First-principles data

When a titanium substitutional on niobium (Ti$_{\mathrm{Nb}}$) in Cu$_6$NbVTe$_8$ (P-42m) is calculated with hybrid DFT (HSE06), the acceptor ionization energy (1-/0) is 0.07 eV and the (1-/0) thermodynamic transition level below the conduction band edge is 1.29 eV.
When C and O on each other's sites in Bi2(CO3)3 (I213) (charge: 0) is calculated with DFT (r2SCAN) (remark: ends as another defect, in which an exchanged atom lies far from the site that it was given), the site-exchange energy for two neighboring atoms is 9.45 eV.
We ran DFT (r2SCAN) on the (111) face of L21 UAu$_2$In (a half-occupied layer of In termination above Au) and found that its isotropic part of the surface stress tensor (positive for tension) is 0.8 N/m.
When a silicon interstitial (Si$_{\mathrm{i}}$) in chalcopyrite zinc silicon phosphide is calculated with r2SCAN with HSE06 band edges, the zero-phonon line for electron capture in charge state +1 is 1.01 eV and the Franck–Condon shift for electron capture at charge +1 is 0.84 eV.